Calculated properties

Ca2LaNbO6 (#146), P incorporated on the O sublattice (P_O) (next to 2 Ca, 1 La and 1 Nb), substitution level 1/18 by optB88-vdW (remark: doubtful: it includes the strain energy of another functional's geometry) → substitution energy 6.9 eV
Cs3CdBr5 (#140), Ga incorporated on the Cd sublattice (Ga_Cd), substitution level 1/4 by HSE06 → substitution energy 1.4 eV